Simulation summary

## interstitial H near the interface of amorphous Al2O3 on bixbyite In2O3(001), 2.6 Å into the bixbyite In2O3 from interface 2, bonded to 1 O at charge +1, bonded to 1 In at charge -1
HSE06 results
remark: one site in one model; shallow levels aren't counted
stable defect charge q over the entire band gap of bixbyite-type In2O3: 1 e